Within anisotropic Eliashberg theory in r²SCAN, cubic TaH2 (No. 225) is found to have a r2SCAN superconducting critical temperature from the anisotropic Eliashberg equations of 7.7 K.
fluorite-type ScH2 (Fm-3m) was studied in anisotropic Eliashberg theory in r²SCAN, where its r2SCAN superconducting critical temperature from the anisotropic Eliashberg equations equals 0.0 K.